Computed values

At the r²SCAN level, Pt5Ni4 intermetallic (I4/mmm, #139) shows a theoretical band gap E_g of 0.0 eV.
At the LDA level, the (11-20) face of magnesium lanthanum arsenide (Mg2LaAs2) (P-3m1, #164) (10.9 Å thick) shows a theoretical band gap E_g of 0.0 eV.
At the HSEsol level, the (101) face of lanthanum nickel silicide (LaNi4Si2) (I4/mcm, #140) (12.8 Å thick) shows a theoretical band gap E_g of 0.0 eV.
At the PBEsol+DMFT level, the (100) face of ruthenium tungsten oxide (RuWO5) (Pmma, #51) (7.7 Å thick) shows a theoretical band gap E_g of 0.0 eV.
At the HSE06 level, U2SiGeO8 (I-4) (remark: doubtful) shows a theoretical band gap E_g of 0.0 eV.
According to HSE06, the (100) surface of Nb8In (I4/mmm) (4.9 Å film) has a theoretical band gap E_g of 0.0 eV.
At the HSE06 level, a (001) thin film of Pt2NiCu3 intermetallic (roughly 11 angstroms thick, using the ordered phase's crystallographic axes, outermost copper atoms replaced by iron) shows a theoretical band gap E_g of 0.0 eV.
According to PBEsol, YZrCo2 intermetallic (P4/mmm, #123) has a theoretical band gap E_g of 0.0 eV.
According to r²SCAN, the (10-10) face of Ca3PdIn3Sn2 intermetallic (P-62m, #189) (19.6 Å thick) has a theoretical band gap E_g of 0.0 eV.
At the HSE06 level, the (11-20) face of zirconium gallium nitride (Zr10Ga6N) (P-31m, #162) (8.1 Å thick) shows a theoretical band gap E_g of 0.0 eV.
According to HSE06, sodium lithium cobalt hydride (Na2LiCoH6) (Fm-3m, #225) has a theoretical band gap E_g of 4.6 eV.
According to HISS, In4PAs3(100) (Pmn21, #31) (6.4 Å thick) has a theoretical band gap E_g of 1.2 eV.